{"compound": "fluorinated wurtzite ZnO(0001), with 5.6 bridging F per nm²", "system": "surface Zn atom (bonded to 3 O, and to Cl of the adsorbate; 1.1 Å below the adsorbate-free surface's top heavy atom; one of 3 alike) beside reacted SiMe3Cl (split into C3H9FSi (with F from the slab, with no bond to the surface) and Cl (on Zn)), coverage 0.92 per nm²", "method": "HSE06 ΔSCF on r2SCAN+rVV10 geometries", "remark": "its lab check passed, but had no case like this; the slab has an unscreened polarization field; the slab's own field lowers the top's lines by roughly 0.2 eV against the substrate's; its calibration, in a metal, may not carry over; other products may be lower", "BE(Zn 2p3/2) relative to E_vac of the surface prior to adsorption (single-line experimental calibration) [eV]": 1027.40}